{"compound": "CuAu-ordered Ga₂PAs", "method": "PBE", "lattice parameter a [Å]": 3.977, "unit-cell edge length c [Å]": 5.624, "density ρ [g/cm3]": 4.581, "mean nearest-neighbor separation [Å]": 2.421}